| Formula | Space group | Method | Shear modulus (Hill average) [GPa] | Young's modulus (Hill average) [GPa] | Elastic constant C11 [GPa] | Elastic constant C12 [GPa] | Elastic constant C13 [GPa] | Elastic constant C33 [GPa] |
|---|---|---|---|---|---|---|---|---|
| F3 Hg1 Na1 | R3c | PET-MAD-S 1.6 (machine-learned potential) | 13.23 | 35.89 | 75.62 | 48.50 | 32.31 | 38.24 |